Calculated properties

Compound & Case & Functional & Remark & Total mass-weighted displacement, 0/-2 [amu^½ Å] \\
\hline
O vacancy near the interface of monoclinic HfO2(001) on amorphous SiO2 & distance from interface 2 into m-HfO2: 1.7 Å, site bonded to 3 hafnium atoms & HSE06 hybrid DFT & one site in one model; this method missed its lab check; includes rebonding & 11.8 \\